First-principles data

compound	system	method	remark	initial-state ΔBE(In 1s) vs. the In mean in the defect-free film [eV]	initial-state chemical shift of the In 1s XPS binding energy from the same atom's defect-free value [eV]
amorphous InGaZnO4 of low density (5.24 g/cm³)	In atom (neighbours O at 2.02, 2.04, 2.12 and 2.13 Å; nearest metal Ga at 3.17 Å; 2.48 Å from the defect) at an O vacancy (charge +2; the missing O was bonded to 1 In, 2 Ga and 1 Zn; nearest metals Ga at 1.9 Å, Ga at 2.0 Å, Zn at 2.1 Å, In at 2.5 Å and Zn at 3.7 Å)	DFT-r2SCAN	not checked against measurements; a learned potential made the glass; includes a lasting rearrangement of the glass; without the cell's charged background, about 0.2 eV higher per unit of positive charge; with the core hole its sign may differ	0.61	0.64
amorphous indium zinc oxide with an atomic In:Zn ratio of 1:1	In atom (bonded to 5 O and 1 H; to 6 O without the defect; 1.98 Å from the defect) at an O vacancy holding one H (charge +1; as H on metal; the missing O was bonded to 3 In and 1 Zn; nearest metals Zn at 1.9 Å, In at 2.2 Å, In at 2.6 Å, In at 2.7 Å and Zn at 2.7 Å)	DFT-r2SCAN	not checked against measurements; a learned potential made the glass; without the cell's charged background, about 0.2 eV higher per unit of positive charge; with the core hole its sign may differ	0.54	0.43
amorphous indium zinc oxide with an atomic In:Zn ratio of 1:3	In atom (bonded to 6 O; 3.59 Å from the defect) at an O vacancy holding two H (charge +2; as one H on metal and a hydroxyl; the missing O was bonded to 2 In and 2 Zn; nearest metals Zn at 1.8 Å, Zn at 2.3 Å, In at 2.5 Å, In at 2.6 Å and Zn at 2.8 Å)	DFT-r2SCAN	not checked against measurements; a learned potential made the glass; without the cell's charged background, about 0.2 eV higher per unit of positive charge; with the core hole its sign may differ	0.05	0.06
In-Ga-Zn oxide (amorphous, 2:1:1 metal atomic ratio)	In atom (bonded to 4 O; to 5 O without the defect; 3.45 Å from the defect) at an O vacancy holding two H (charge 0; as two H on metals; the missing O was bonded to 2 Ga and 1 Zn; nearest metals Ga at 1.9 Å, Zn at 1.9 Å, Ga at 2.2 Å, Ga at 2.8 Å and In at 3.6 Å)	DFT-r2SCAN	not checked against measurements; a learned potential made the glass; includes a lasting rearrangement of the glass; with the core hole its sign may differ	0.79	0.33
amorphous In-Ga-Zn oxide (In:Ga:Zn = 4:2:3)	In atom (bonded to 5 O; 3.09 Å from the defect) at interstitial H (charge -1; as a hydroxyl; nearest metals Ga at 2.2 Å, Zn at 2.2 Å, Ga at 2.5 Å, Zn at 2.6 Å and In at 3.1 Å)	DFT-r2SCAN	not checked against measurements; a learned potential made the glass; metals trap two of the electrons, and in HSE06 such forms are almost never as stable as charge +1; includes a lasting rearrangement of the glass; without the cell's charged background, about 0.2 eV higher per unit of positive charge; with the core hole its sign may differ	-0.36	-0.37
amorphous In-Ga-Zn oxide (In:Ga:Zn = 10:1:1)	In atom (bonded to 4 O; 3.87 Å from the defect) at interstitial H (charge -1; as H on metal; nearest metals In at 1.9 Å, In at 2.2 Å, In at 2.6 Å, In at 3.2 Å and In at 3.3 Å)	DFT-r2SCAN	not checked against measurements; a learned potential made the glass; usually not the lowest form at this charge; without the cell's charged background, about 0.2 eV higher per unit of positive charge; with the core hole its sign may differ	-0.08	-0.13
amorphous indium gallium oxide with an atomic In:Ga ratio of 3:1	In atom (bonded to 6 O; 2.87 Å from the defect) at interstitial H (charge -1; as a hydroxyl; nearest metals In at 2.6 Å, Ga at 2.8 Å, Ga at 2.8 Å, In at 2.9 Å and Ga at 3.0 Å)	DFT-r2SCAN	not checked against measurements; a learned potential made the glass; it may ionize in a larger cell; metals trap two of the electrons, and in HSE06 such forms are almost never as stable as charge +1; without the cell's charged background, about 0.2 eV higher per unit of positive charge; with the core hole its sign may differ	-0.09	-0.14
amorphous In2O3	In atom (bonded to 6 O; 2.57 Å from the defect) at interstitial H (charge +1; as a hydroxyl; nearest metals In at 2.6 Å, In at 2.6 Å, In at 2.7 Å, In at 3.1 Å and In at 3.3 Å)	DFT-r2SCAN	not checked against measurements; a learned potential made the glass; without the cell's charged background, about 0.2 eV higher per unit of positive charge; with the core hole its sign may differ	0.04	0.28
In-Ga-Zn oxide (amorphous, 5:1:3 metal atomic ratio)	In atom (bonded to 5 O; 4.00 Å from the defect) at an O vacancy holding one H (charge +1; as H on metal; the missing O was bonded to 2 In and 2 Zn; nearest metals Zn at 1.7 Å, In at 2.5 Å, In at 2.7 Å, Zn at 2.8 Å and Ga at 3.1 Å)	DFT-r2SCAN	not checked against measurements; a learned potential made the glass; includes a lasting rearrangement of the glass; without the cell's charged background, about 0.2 eV higher per unit of positive charge; with the core hole its sign may differ	0.54	0.13
amorphous In-Ga oxide (In:Ga = 1:1)	In atom (bonded to 5 O; 3.98 Å from the defect) at an O vacancy holding one H (charge -1; as H on metal; the missing O was bonded to 3 In and 1 Ga; nearest metals Ga at 1.7 Å, In at 1.8 Å, In at 2.5 Å, Ga at 3.6 Å and Ga at 3.7 Å)	DFT-r2SCAN	not checked against measurements; a learned potential made the glass; metals trap two of the electrons, and in HSE06 such forms are almost never as stable as charge +1; without the cell's charged background, about 0.2 eV higher per unit of positive charge; with the core hole its sign may differ	0.42	0.02
amorphous indium zinc oxide with an atomic In:Zn ratio of 1:5	In atom (bonded to 6 O; 3.60 Å from the defect) at an O vacancy (charge +2; the missing O was bonded to 4 Zn; nearest metals Zn at 1.9 Å, Zn at 2.3 Å, Zn at 2.3 Å, Zn at 2.6 Å and Zn at 3.1 Å)	DFT-r2SCAN	not checked against measurements; a learned potential made the glass; without the cell's charged background, about 0.2 eV higher per unit of positive charge; with the core hole its sign may differ	-0.25	0.07
In-Ga-Zn oxide (amorphous, 4:1:1 metal atomic ratio)	In atom (bonded to 6 O; to 5 O without the defect; 3.60 Å from the defect) at an O vacancy (charge +2; the missing O was bonded to 2 In, 1 Ga and 1 Zn; nearest metals Ga at 2.3 Å, In at 2.3 Å, In at 2.5 Å, Zn at 2.7 Å and In at 3.6 Å)	DFT-r2SCAN	not checked against measurements; a learned potential made the glass; includes a lasting rearrangement of the glass; without the cell's charged background, about 0.2 eV higher per unit of positive charge; with the core hole its sign may differ	-0.18	-0.25
amorphous In-Ga-Zn oxide (In:Ga:Zn = 3:1:2)	In atom (bonded to 6 O; 3.87 Å from the defect) at interstitial H (charge -1; as H on metal; nearest metals In at 1.8 Å, In at 2.1 Å, Zn at 2.6 Å, Ga at 3.1 Å and In at 3.2 Å)	DFT-r2SCAN	not checked against measurements; a learned potential made the glass; usually not the lowest form at this charge; without the cell's charged background, about 0.2 eV higher per unit of positive charge; with the core hole its sign may differ	-0.54	-0.07
amorphous indium gallium oxide with an atomic In:Ga ratio of 2:1	In atom (bonded to 6 O; 3.88 Å from the defect) at an O vacancy holding one H (charge +1; as H on metal; the missing O was bonded to 2 In and 1 Ga; nearest metals In at 2.0 Å, In at 2.1 Å, Ga at 2.8 Å, In at 3.1 Å and Ga at 3.2 Å)	DFT-r2SCAN	not checked against measurements; a learned potential made the glass; includes a lasting rearrangement of the glass; without the cell's charged background, about 0.2 eV higher per unit of positive charge; with the core hole its sign may differ	0.42	0.04